## Co2SbAsSe2 (P21, no. 4), in the Co2SbAsS2 lattice
PET-MAD-S 1.6 (machine-learned potential) results
frequency of the lowest Γ-point optical mode (negative values denote imaginary frequencies): 116.4 cm^-1

## In7AsSb6 (R3m, no. 160)
PET-MAD-S 1.6 (machine-learned potential) results
remark: metallic, and in good metals electrons carry most of the heat; the lattice part leaves out scattering by electrons, so may be too high
frequency of the lowest Γ-point optical mode (negative values denote imaginary frequencies): 21.06 cm^-1
orientation-averaged phonon thermal conductivity at 300 K: 10.78 W m-1 K-1
in-plane (⊥ c) lattice thermal conductivity at 300 K: 10.95 W m-1 K-1
lattice thermal conductivity κL along c at 300 K: 10.43 W m-1 K-1
average κL at 300 K (isotopically pure): 10.82 W m-1 K-1